Computed values

Compound	Space group	Functional	Average distance from Ag to its 6 nearest neighbors [Å]
silver antimony sulfide	C2/c	PBEsol	2.753
AgInBr4 (silver indium bromide)	P21/c	r2SCAN	2.868
Ag3Cu2Cl5	C2/m	PBEsol	2.706